compound, space group, system, functional, remark, result
TbCu4In, F-43m, "(111) surface, ending in In over Cu and, on the other side, ending in 3 Cu over Tb", r2SCAN meta-GGA, -, average surface energy 1.62 J/m²; mean tensile surface stress averaged over in-plane directions 1.2 N/m
ordered Ga0.5Al0.5N, P3m1, "C at the N position (C_N), 1b site at fractional coordinates 1/3, 2/3, 0.87, optimal growth conditions for forming this defect", r²SCAN with HSE06 band edges, -, formation energy ΔEf with the Fermi level at the center of the bandgap 2.23 eV
MgZn2Se3, Cc, "Zn vacancy, site 4a at 0.0 0.25 0.5", r²SCAN with HSE06 band edges, -, 300 K emission peak width (FWHM) for capture of a CBM electron by the -1 charge state 0.36 eV
dilead trioxide (Pb2O3), P21/c, "(10-1)-oriented surface, O-terminated, with O and O beneath", r2SCAN meta-GGA, -, isotropic part of the surface stress tensor (positive for tension) -0.3 N/m
Ru2Ge3, P-4c2, "(001) surface, ending in half a plane of Ru over 2 Ge", r2SCAN meta-GGA, -, surface energy σ 2.0 J/m²
BaLa2ZnO5, I4/mcm, "La vacancy, in the growth that favours it most", r²SCAN with HSE06 band edges, further charges may be stable, formation energy ΔEf with the Fermi level at the center of the bandgap 0.07 eV
CaBaSbI, R-3m, -, r²SCAN+rVV10, -, nearest-neighbour Ca–Sb distance 3.14 Å; nearest-neighbour Ba–I distance 3.42 Å
Tm2SrO4, Pnma, "(001)-oriented surface, O-terminated, with O and Sr beneath, from the bulk band edges", HSE06 hybrid DFT, 4f levels left out, IP 6.3 eV